According to HSE06, trigonal magnesium mercury telluride MgHgTe2 (P3m1) has a lattice parameter a of 4.612 angstrom, a unit-cell parameter c of 7.506 angstrom, a density of 5.765 g/cm³, a mean NN distance of 2.813 angstrom and a shortest interatomic contact of 2.800 angstrom. According to r2SCAN, a (001) slab of orthorhombic Nb-Ni compound NbNi4 (Imma) (6.1-Å-thick slab) has a work function φ of 4.75 eV. At the OFR2 level, hexagonal Pt-Pd-Zn compound Pt3Pd3Zn (P63/m) shows a DOS within ~0.4 eV of E_F of 1.275 states/eV per atom. According to rVV10, a neutral V_Ni center in trigonal NiSe (nickel selenide) (P-3m1) (in the nickel-rich limit, using a cell of 36 atoms) has a ΔE_f of 0.80 eV. According to PET-OMat-S (machine-learned potential), monoclinic barium indium germanide Ba3In2Ge4 (C2/m) has a wavenumber of the lowest-lying optical phonon at the Brillouin zone centre (negative if imaginary) of 50.81 cm-1. According to PBEsol, monoclinic Cd1 Mg1 S2 Se1 Zn1 (Cc) has an energy at which optical absorption first reaches 10 per micrometre of 3.408 eV, a reflectance at 589 nm of 22.80 %, a refractive index at 589 nm of 2.817, an imaginary refractive index (589 nm) of 0.165, a refractive index at 193 nm of 2.238 and an imaginary refractive index (193 nm) of 1.857. According to HSE06, monoclinic strontium tin selenide SrSn2Se3 (C2/m) has a theoretical largest eigenvalue gap in the neighborhood of the Fermi level of 0.976 eV and a theoretical energy of the lowest unoccupied state relative to the highest occupied state of 0.976 eV. At the HSE06+D3 level, Zr4I8Br3Cl (Cm) shows a theoretical E_gap of 1.02 eV. At the PBEsol level, a (110) slab of tetragonal Ta-Fe-Al compound TaFe4Al3 (P4/mmm) (6.2-Å-thick slab) shows a work function φ of 4.79 eV. At the PBEsol+DMFT level, a Ni_Ga center in TlSe-type InGaTe2 (I4/mcm) (substitution level 1/8) shows a long-time d-shell moment in the paramagnet (maximum over sites) of 0.787 Bohr magnetons and a largest instantaneous d-shell magnetic moment of 1.038 Bohr magnetons. At the PBEsol level, Se substituting for Te (3-fold site) in Cr4VTe8 (P-3m1) (1 in 16) shows an energy of substitution of -0.43 eV. At the HSE06 level, a (100) slab of orthorhombic As3 Ga2 In3 Sb2 (Imm2) (8.6-Å-thick slab) shows an ionisation energy of 4.94 eV. At the SevenNet-0 (machine-learned potential) level, a (010) slab of monoclinic Al1 B1 N2 (Pc) (11.3-Å-thick slab) shows a surface energy per unit area of 1.83 J m⁻². At the r2SCAN+SOC level, a (110) slab of tetragonal molybdenum ruthenium silicide MoRu2Si (P4/mmm) (6.0-Å-thick slab) shows a DOS within ~0.2 eV of E_F of 0.773 states/eV per atom. At the r2SCAN level, HfVO4 (P21/c) shows a highest spin moment of any atom of 0.850 Bohr magnetons. At the PBEsol level, Sn substituting for Sc in delafossite ScCuO2 (R-3m) (1 in 13) shows a M_tot per cell of 1 Bohr magnetons and a highest spin moment of any atom of 0.192 Bohr magnetons. At the r2SCAN+D3(BJ) level, a neutral V_Te center (site 1 of 3) in monoclinic Ga8 S1 Se4 Te3 (Pm) (32-atom host supercell, chemical potentials taken from the elemental phases) shows a ΔE_f of 2.61 eV. At the HSE06 level, trigonal Ni-Au-Cu-Sn compound Ni2AuCuSn4 (P-3m1) shows a DOS within ~0.2 eV of E_F of 0.313 states/eV per atom. At the r2SCAN level, an In_Mo center in rhombohedral chromium vanadium molybdenum oxide CrV2MoO6 (R3) (substitution level 1/4) (remark: not the ground state; doubtful) shows a theoretical largest eigenvalue gap in the neighborhood of the Fermi level of 0.299 eV. At the r2SCAN+SOC level, a (0001) slab of rhombohedral iridium palladium arsenide IrPd3As8 (R-3) (6.9-Å-thick slab) shows a DOS within ~0.2 eV of E_F of 0.462 states/eV per atom. According to HISS, a (001) slab of monoclinic Ga4 O8 Si1 (C2/m) (22.6-Å-thick slab) has an E_vac − E_CBM of 4.54 eV. At the LDA level, a (001) slab of orthorhombic Sr-Pd compound Sr2Pd (Pnma) (4.8-Å-thick slab) shows a DOS within ~0.4 eV of E_F of 0.477 states/eV per atom. At the mBEEF level, cubic Ta-Pd compound Ta3Pd (Pm-3n) (remark: doubtful: the average over energy may be far from the value at the Fermi level itself, and can even change the other way) shows a DOS within ~0.4 eV of E_F of 0.949 states/eV per atom. At the PBEsol level, a (11-20) slab of rhombohedral zirconium indium carbide Zr6InC (R-3) (4.3-Å-thick slab) shows a work function φ of 3.44 eV.